{"compound": "orthorhombic AlGa₂NP₂", "space_group": "Imm2", "system": "(100)-oriented surface, film 7.2 angstroms in thickness", "method": "HSE06@PBE", "theoretical band gap [eV]": 1.29}
{"compound": "orthorhombic Ge₂MoSi₂W", "space_group": "Amm2", "method": "PBE", "volume [Å³ per atom]": 14.5}
{"compound": "orthorhombic Al₄TaTi", "space_group": "Amm2", "method": "SevenNet-l3i5 (machine-learned potential)", "bulk modulus [GPa]": 124}
{"compound": "orthorhombic Al₅Cu₃", "space_group": "Pmm2", "system": "Al(Cu)⁰ (site 1 of 2), 32-atom supercell", "method": "PW91", "density of states within about 0.4 eV of the Fermi level [states/eV per atom]": 0.335}
{"compound": "kyanite (Al2SiO5)", "space_group": "P-1", "system": "Ge substituting for Al (site 3 of 4), 1 in 8", "method": "TPSS", "remark": "doubtful", "net spin moment of the cell [μB]": 0.500, "largest spin moment on one atom [μB]": 0.191}
{"compound": "FeB-type LaSi", "space_group": "Pnma", "system": "(010)-oriented surface, film 7.9 angstroms in thickness", "method": "LDA", "theoretical band gap [eV]": 0.00, "observed": "bulk LaSi (Pnma): band gap = 0 eV (metallic, no gap)"}
{"compound": "tetragonal CrFe₂Hf", "space_group": "P4/mmm", "system": "Zr(Hf), Zr doping level: 12.5%", "method": "PBE", "density of states within about 0.4 eV of the Fermi level [states/eV per atom]": 1.198}
{"compound": "trigonal Al₃InN₄", "space_group": "P3m1", "system": "Al(In)⁰, 32-atom simulation cell, with respect to the elemental phases", "method": "PBE", "defect formation energy [eV]": -3.64}
{"compound": "AlN", "system": "Pb(Al), doped with 6.25% lead and biaxially strained by +1% in the (0001) plane", "method": "revTPSS", "net spin moment of the cell [μB]": 1, "largest spin moment on one atom [μB]": 0.170}
{"compound": "trigonal AsIn₂P", "space_group": "P3m1", "system": "Se(As) (site 2 of 3), 1 out of 9", "method": "LDA", "theoretical gap between filled and empty levels [eV]": 0.000}
{"compound": "In3GaTe2Se2", "space_group": "Cm", "system": "sheet, 1 layer", "method": "PBE+D3(BJ)", "remark": "doubtful", "electron affinity [eV]": 4.27}
{"compound": "monoclinic MoS₃Se₃W₂", "space_group": "Cm", "system": "2D form, N = 2 layers", "method": "HSE06@PBE", "theoretical smallest direct gap [eV]": 2.132}